Computed values

amorphous In-Ga oxide (In:Ga = 2:1), In atom (bonded to 6 O; 3.73 Å from the defect) at an O vacancy (charge +2; the missing O was bonded to 3 In; nearest metals In at 1.8 Å, In at 2.1 Å, In at 2.5 Å, In at 3.3 Å and Ga at 3.3 Å); r2SCAN (remark: such values missed their lab check, which had only other elements; a learned potential made the glass; includes a lasting rearrangement of the glass); ¹¹⁵In quadrupole coupling C_Q (eQV_zz/h): -223 MHz; EFG asymmetry parameter η: 0.60